Computed values

| Crystal | Space group | Functional | Computed least direct gap [eV] |
|---|---|---|---|
| GeO6Si2 | #62 | DFT-HSE06 | 6.00 |